Computed values

r²SCAN+rVV10 run on PbTiO3(001) thin-film capacitor (polar tetragonal P4mm phase) with Rh-terminated RhAl(001) electrodes at zero bias (short circuit), 16 cation planes thick, ending in TiO2 below and PbO above, CsCl-type RhAl strained to fit the film, abrupt single-domain model (remark: not checked against measurements; the electrode is strained by up to 7.8%; carriers spilled into the film in r2SCAN+rVV10, so barriers and fields reflect a pinned band edge, not the interface; such voltages were far off in lab checks, mostly with the wrong sign) finished: (φn^top − φn^bottom)/e at zero displacement field = 0.51 V
optB88-vdW//r²SCAN+rVV10 run on a-Si3N4 surface at coverages of 4.3 nm⁻² for F and 4.3 nm⁻² for NH, reaction MoCl5 → MoCl4* + Cl* (opening one of the surface's Si-N bonds), 1.16 nm² supercell (remark: not checked against measurements; its edge-sharing tetrahedra may be unusually reactive; one patch of a glass that a learned potential made; the slab has a lower form) finished: reaction energy to the adsorbed products, relative to the separated reactants = -0.93 eV